DFT results

Crystal & Theory & Remark & Energy of reaction with all species adsorbed separately [eV] \\
\hline
cyclo[C(O)CHCH2CHCHCHCHCH]* + O* → cyclo[C(O)CCH2CHCHCHCHCH]* + OH* on Rh(100) & rev-vdW-DF2 & not checked against measurements & 0.46 \\